formula  symmetry  system  theory  remark  result
Ba12Cl5F19 (10-10) surface  P-62m  terminated by F over Ba, from the bulk band edges  r2SCAN meta-GGA  -  ionization potential 6.54 eV
Au  Fm-3m  dilute Ir solute  r2SCAN meta-GGA  it replaces Au  heat of solution ΔH_sol from the pure element 1.29 eV; ΔH_soln (at solute saturation) 1.29 eV; solute misfit volume -3.9 Å³ per solute atom; strongest solute–vacancy binding energy among neighboring sites -0.15 eV